Calculations on the (010) surface of HfNiGe in Pnma (9.6 Å film) with HSE (remark: doubtful: it includes the strain energy of another functional's geometry) yield a surface energy of 2.35 J/m^2.